Computed values

MgZrNi2 (Fm-3m) by EAM (force field) -> volume 16 Å³ per atom
CsCl-type CsBr (Pm-3m) by PBEsol -> volume 38 Å³ per atom
Ga4GeO4 (Cmc21) by r²SCAN -> volume 17 Å³ per atom
Cs2ScI5 (P4/mmm), -0.75% axial strain in the [001] direction by PET-OMat-S (machine-learned potential) -> volume 52 Å³ per atom